Simulation summary

α-cristobalite SiO2(101) with 2.4 OSiMe3 and 2.4 OH per nm², reaction O-H* + HfCl4 → O-HfCl3* + HCl (first ligand exchange), surface cell area 1.63 nm²
functional: HSE06-D3(BJ)//r2SCAN+rVV10
remark: not checked against measurements
E_ads before reaction (negative = bound): -1.08 eV
reaction energy ΔE, separated reactants → separated products: -0.29 eV
reaction energy from separated reactants to adsorbed products, before desorption: -0.66 eV
energy cost of desorbing the gaseous product from the surface: 0.38 eV

a-InGaZnO4 (low density, 5.53 g/cc), O atom (bonded to 1 Ga and 2 Zn; 2.84 Å from the defect) at interstitial H (charge -1; as H on metal; nearest metals Ga at 1.6 Å, Zn at 1.7 Å, Ga at 3.1 Å, Ga at 3.1 Å and Ga at 3.1 Å)
functional: LAK on r2SCAN geometries
remark: such values missed their lab check; a learned potential made the glass; usually not the lowest form at this charge
¹⁷O quadrupole coupling constant (C_Q): 4.28 MHz

m-HfO2, substitutional Sr on the Hf site, total spin moment of 2 μB in the +2 charge state and 1 μB in the +1 charge state, with a metastable structure in the +1 charge state
functional: DFT-HSE06
remark: the host also self-traps holes; such barriers missed their lab check, and real ones can be far lower
classical barrier for hole capture at charge state +1 (configuration-coordinate diagram): 0.12 eV

hydrogen-passivated silicon (001) 2×1 surface at −3.0% strain parallel to the surface, reaction H* + H* → H2(g) (recombinative desorption) with one atom from each of two neighbouring top atoms that aren't dimerised (SiH-H and SiH-H), surface cell area 2.22 nm²
functional: transition-state theory on r2SCAN+rVV10
remark: this method missed its lab check on barriers; a lower path may exist
log10 of k in 1/s for the activated step at a temperature of 400 °C: -6.0
log10 of k in 1/s for the activated step at a temperature of 600 °C: -1.5
log10 of k in 1/s for the activated step at a temperature of 800 °C: 1.3
log10 of k in 1/s for the activated step at a temperature of 1000 °C: 3.3

uncovered (0001) face of ruthenium, surface Ru atom (bonded to 9 Ru, and to N of the adsorbate; 0.1 Å above the adsorbate-free surface's top heavy atom) beside intact adsorbed SiMe3(NEt2), surface concentration Γ = 0.99 nm⁻²
functional: r2SCAN ΔSCF on r2SCAN+rVV10 geometries
remark: its lab check passed, but had no case like this
Fermi-referenced Ru 3d5/2 XPS binding energy calibrated to a single measured peak: 279.71 eV
Ru 3d5/2 binding energy shift relative to the substrate peak: -0.29 eV
Ru 3d5/2 initial-state shift vs. the substrate line: -0.23 eV
Ru 3d5/2 final-state shift vs. the substrate line: -0.06 eV

decomposition of surface-bound MoOBr2 to surface-bound MoBr2 and oxygen adatom on Mo(111)
functional: optB88-vdW//rev-vdW-DF2
remark: this method puts whole depositions too far uphill
ΔE of reaction with adsorbates at infinite separation: -0.03 eV